DFT results

Q: What does r²SCAN give for an O atom (bonded to 2 Ga and 1 Zn; 3.37 Å from the defect) at interstitial H (charge -1; as H on metal; nearest metals Zn at 1.7 Å, Ga at 1.7 Å, Zn at 2.6 Å, Ga at 3.2 Å and In at 3.3 Å) in amorphous indium gallium zinc oxide with an atomic ratio of In:Ga:Zn = 1:1:2 (remark: such values missed their lab check; a learned potential made the glass; usually not the lowest form at this charge; includes a lasting rearrangement of the glass)?
A: The ¹⁷O quadrupole coupling C_Q (eQV_zz/h) is 5.35 MHz and the electric-field-gradient (EFG) asymmetry η is 0.17.

Task: estimate the DD-PBE0 on HSE06 geometries result for Sc_{Al}–Li_{Al} in wurtzite aluminum nitride (charge -1, spin 1/2, about Cs symmetry).
Answer: total spin population on the Al atoms 0.00 electrons, total spin population on the Li atoms 0.02 electrons, total spin population on the N atoms 0.98 electrons and total spin population on the Sc atoms 0.00 electrons